Compound	Symmetry	Case	Functional	Result
Ga$_3$AlN$_2$P$_2$ (010) surface	Cm, #8	8.8 Å film	r2SCAN meta-GGA	average nearest-neighbor distance 2.005 angstrom; distance between the top and bottom atomic planes of the slab 7.854 angstrom; shortest interatomic distance d$_{min}$ 1.790 angstrom
LaSbTe	P4/nmm	(001) surface, 9.4 Å film	DFT (PBEsol)	average nearest-neighbor distance 3.183 angstrom; distance between the top and bottom atomic planes of the slab 7.156 angstrom; shortest interatomic distance d$_{min}$ 3.086 angstrom
ZrSnSe4	P2/m	sheet, 1 layer	PBE+D3(BJ)	average nearest-neighbor distance 2.703 angstrom; height difference Δz between the highest and lowest atoms 3.230 angstrom; length of lattice vector a 3.728 angstrom; lattice parameter b 6.716 angstrom
SnGeSSe$_3$	Pm, #6	2D slab, 1 layer	r2SCAN+D3(BJ)	average nearest-neighbor distance 2.541 angstrom; height difference Δz between the highest and lowest atoms 3.136 angstrom; length of lattice vector a 3.666 angstrom; lattice parameter b 6.354 angstrom
BaSnF₄	P4/nmm	two-dimensional structure, 2L	PBE+D3(BJ)	average nearest-neighbor distance 2.346 angstrom; height difference Δz between the highest and lowest atoms 19.06 angstrom
B20 AlPt (001) surface	P2$_1$3, #198	9.7 Å film	DFT (PBEsol)	average nearest-neighbor distance 2.538 angstrom; distance between the top and bottom atomic planes of the slab 8.010 angstrom; shortest interatomic distance d$_{min}$ 2.497 angstrom
AuCuSn2	Pnnm	(001) surface, 4.4 Å film	DFT (PBE)	average nearest-neighbor distance 2.687 angstrom; distance between the top and bottom atomic planes of the slab 2.459 angstrom; shortest interatomic distance d$_{min}$ 2.672 angstrom
MoGeSi	I4mm	(110) surface, 11.5 Å film	DFT (PBEsol)	average nearest-neighbor distance 2.564 angstrom; distance between the top and bottom atomic planes of the slab 9.379 angstrom; shortest interatomic distance d$_{min}$ 2.494 angstrom
Ni4GeSi	-	(010) film, about 10 Å thick (on the ordered crystal's own axes), with Ti for the outermost Ge	DFT (PBEsol)	average nearest-neighbor distance 2.304 angstrom; height difference Δz between the highest and lowest atoms 9.142 angstrom; d$_{NN}$ between a substituted site and the rest of the film 2.358 angstrom
hexagonal GaTe	-	2D slab, 3 layers	r2SCAN+D3(BJ)	average nearest-neighbor distance 2.545 angstrom; height difference Δz between the highest and lowest atoms 22.01 angstrom; mean interlayer spacing ⟨d⟩ 8.530 angstrom
β-TaNO (001) surface	P2$_1$/c, #14	5.1 Å film	DFT-LDA	average nearest-neighbor distance 1.932 angstrom; distance between the top and bottom atomic planes of the slab 4.596 angstrom; shortest interatomic distance d$_{min}$ 1.902 angstrom
B3 BeTe (110) surface	-	13.9 Å film	DFT (PBEsol)	average nearest-neighbor distance 2.400 angstrom; distance between the top and bottom atomic planes of the slab 12.23 angstrom; shortest interatomic distance d$_{min}$ 2.363 angstrom
HfZr	P-6m2	(11-20) surface, 16.1 Å film	DFT (PBE)	average nearest-neighbor distance 3.088 angstrom; distance between the top and bottom atomic planes of the slab 14.20 angstrom; shortest interatomic distance d$_{min}$ 3.005 angstrom
MgO	-	(110) thin film, about 10 Å thick, with Ni for the outermost Mg	DFT (PBE)	average nearest-neighbor distance 2.057 angstrom; height difference Δz between the highest and lowest atoms 8.876 angstrom; d$_{NN}$ between a substituted site and the rest of the film 2.022 angstrom
CdGeSe$_2$	R3m, #160	2D slab, 1 layer	rev-vdW-DF2	average nearest-neighbor distance 2.606 angstrom; height difference Δz between the highest and lowest atoms 4.855 angstrom; length of lattice vector a 4.134 angstrom
Sn2CSi	P3m1	(11-20) surface, 3.9 Å film	DFT (PBE)	average nearest-neighbor distance 2.195 angstrom; distance between the top and bottom atomic planes of the slab 3.118 angstrom; shortest interatomic distance d$_{min}$ 2.063 angstrom
YB$_6$ (111) surface	Pm$\bar{3}$m, #221	11.8 Å film	DFT (PBE)	average nearest-neighbor distance 1.805 angstrom; distance between the top and bottom atomic planes of the slab 10.16 angstrom; shortest interatomic distance d$_{min}$ 1.612 angstrom
GeSb$_2$Se$_4$ (11$\bar{2}$0) surface	R$\bar{3}$m, #166	3.9 Å film	DFT (PBEsol)	average nearest-neighbor distance 2.510 angstrom; distance between the top and bottom atomic planes of the slab 2.629 angstrom; shortest interatomic distance d$_{min}$ 2.417 angstrom
B2 TiZn	Pm-3m	(110) surface, 13.1 Å film	DFT (PBEsol)	average nearest-neighbor distance 2.681 angstrom; distance between the top and bottom atomic planes of the slab 11.45 angstrom; shortest interatomic distance d$_{min}$ 2.651 angstrom
Zr3CN2	I4/mmm	(001) surface, 14.0 Å film	DFT (PBE)	average nearest-neighbor distance 2.272 angstrom; distance between the top and bottom atomic planes of the slab 11.67 angstrom; shortest interatomic distance d$_{min}$ 2.186 angstrom
Ir2P	Fm-3m	(111) surface, 6.5 Å film	DFT (PBE)	average nearest-neighbor distance 2.380 angstrom; distance between the top and bottom atomic planes of the slab 4.590 angstrom; shortest interatomic distance d$_{min}$ 2.379 angstrom
CaMoO$_4$ (001) surface	I4$_1$/a, #88	5.5 Å film	DFT-LDA	average nearest-neighbor distance 1.846 angstrom; distance between the top and bottom atomic planes of the slab 4.527 angstrom; shortest interatomic distance d$_{min}$ 1.739 angstrom
CsCl-type RuSi	Pm-3m	(110) surface, 6.1 Å film	DFT-LDA	average nearest-neighbor distance 2.467 angstrom; distance between the top and bottom atomic planes of the slab 4.125 angstrom; shortest interatomic distance d$_{min}$ 2.428 angstrom
Sn$_3$C$_2$Ge (11$\bar{2}$0) surface	P3m1, #156	3.7 Å film	DFT (PBEsol)	average nearest-neighbor distance 2.168 angstrom; distance between the top and bottom atomic planes of the slab 3.350 angstrom; shortest interatomic distance d$_{min}$ 2.062 angstrom
TaWSe4	C2/m	sheet, 2 layers	PBE+D3(BJ)	average nearest-neighbor distance 2.552 angstrom; height difference Δz between the highest and lowest atoms 9.738 angstrom; mean interlayer spacing ⟨d⟩ 6.330 angstrom
VOCl	Pmmn, #59	2D slab, 1 layer	r2SCAN+D3(BJ)	average nearest-neighbor distance 2.099 angstrom; height difference Δz between the highest and lowest atoms 5.241 angstrom; length of lattice vector a 3.317 angstrom; lattice parameter b 3.750 angstrom
alpha-Ti$_3$O$_5$ (001) surface	-	4.9 Å film	DFT-LDA	average nearest-neighbor distance 1.839 angstrom; distance between the top and bottom atomic planes of the slab 3.076 angstrom; shortest interatomic distance d$_{min}$ 1.774 angstrom
Bi2Sb2Se3S3	-	sheet	DFT (PBE)	average nearest-neighbor distance 2.787 angstrom; height difference Δz between the highest and lowest atoms 7.082 angstrom; length of lattice vector a 4.049 angstrom; lattice parameter b 7.025 angstrom; average distance between S and its 3 nearest neighbours 2.803 angstrom; average distance between Se and its 3 nearest neighbours 2.898 angstrom
HfVN$_2$ (001) surface	Pmmn, #59	5.1 Å film	DFT (PBE)	average nearest-neighbor distance 2.101 angstrom; distance between the top and bottom atomic planes of the slab 3.712 angstrom; shortest interatomic distance d$_{min}$ 2.091 angstrom
ZrN	P63/mmc	(10-10) surface, 5.5 Å film	DFT (PBEsol)	average nearest-neighbor distance 2.189 angstrom; distance between the top and bottom atomic planes of the slab 3.928 angstrom; shortest interatomic distance d$_{min}$ 2.167 angstrom
Sr$_4$Bi$_2$O (100) surface	I4/mmm, #139	10.1 Å film	DFT (PBE)	average nearest-neighbor distance 2.888 angstrom; distance between the top and bottom atomic planes of the slab 8.099 angstrom; shortest interatomic distance d$_{min}$ 2.489 angstrom
Na2BrCl	P4/mmm	(110) surface, 14.4 Å film	DFT (PBEsol)	average nearest-neighbor distance 2.841 angstrom; distance between the top and bottom atomic planes of the slab 11.90 angstrom; shortest interatomic distance d$_{min}$ 2.744 angstrom